First-principles data

With r2SCAN+rVV10 on rev-vdW-DF2 geometries, we obtain for an ordered monolayer of the phosphonic acid C11H23O3P (R-PO(OH)2 → RPO3H* + ½ H2, R = undec-10-enyl) on clean Ni(111) single-crystal surface (packing density 4.81 molecules/nm², 1 per supercell) (remark: not checked against measurements; uncertain by about 0.2 μB) a FM slab spin moment difference, coated minus uncoated of 0.1 μB per molecule.